Simulation summary

At the PBE+D3(BJ)-ATM level, MoSi2-type Au2Al (at 16 GPa) shows a lowest zone-centre optic mode frequency (negative when imaginary) of 114.2 cm^-1.

At the PET-MAD-S 1.6 (machine-learned potential) level, CuPt-ordered InGaSb2 (-2.4% biaxial strain in the (0001) plane) shows a lowest zone-centre optic mode frequency (negative when imaginary) of 38.69 cm^-1.

According to PBEsol, RhPtAl2 (P4/mmm) (-2.25% biaxial strain in the (001) plane) has a lowest zone-centre optic mode frequency (negative when imaginary) of 94.50 cm^-1.

At the PBEsol level, SrCd2Sb2 (P-3m1) shows a lowest zone-centre optic mode frequency (negative when imaginary) of 42.41 cm^-1.

At the PBE level, NiAs-type CrSb (P6_3/mmc) shows a lowest zone-centre optic mode frequency (negative when imaginary) of 127.5 cm^-1.

At the PBEsol level, an ultrathin sheet of WTeS shows a lowest zone-centre optic mode frequency (negative when imaginary) of 88.88 cm^-1.

According to PBEsol, spinel Hf3N4 has a lowest zone-centre optic mode frequency (negative when imaginary) of 63.30 cm^-1.

At the PBE level, CdHgSTe (Pmm2) shows a lowest zone-centre optic mode frequency (negative when imaginary) of 12.86 cm^-1.

According to MACE-MPA-0 (machine-learned potential), HfNbTi2O8 (P2) has a lowest zone-centre optic mode frequency (negative when imaginary) of 67.51 cm^-1.

According to PBEsol, Zn2SSe (P3m1) has a lowest zone-centre optic mode frequency (negative when imaginary) of 59.53 cm^-1.

At the PBEsol level, Mg2HgSeTe2 (I-4m2) (+3.6% biaxial strain in the (001) plane) shows a lowest zone-centre optic mode frequency (negative when imaginary) of 30.27 cm^-1.

According to LDA, GaAlP2 (P3m1) (-1.5% uniaxial strain along [0001]) has a lowest zone-centre optic mode frequency (negative when imaginary) of 82.94 cm^-1 and a direction-averaged optical dielectric constant of 9.439.

At the PET-MAD-S 1.6 (machine-learned potential) level, Cs2Zn2Sb2SeS5 (Cm) shows a lowest zone-centre optic mode frequency (negative when imaginary) of -66.48 cm^-1.

According to PET-MAD-S 1.6 (machine-learned potential), TaNbW2As8 (Cm) has a lowest zone-centre optic mode frequency (negative when imaginary) of 70.69 cm^-1.

According to PET-OMat-S (machine-learned potential), GaAl5P5Sb (Cm) has a lowest zone-centre optic mode frequency (negative when imaginary) of 59.74 cm^-1.

According to LDA, WMoS2Te2 (P-6m2) (+1.6% biaxial strain in the (0001) plane) has a lowest zone-centre optic mode frequency (negative when imaginary) of 32.79 cm^-1.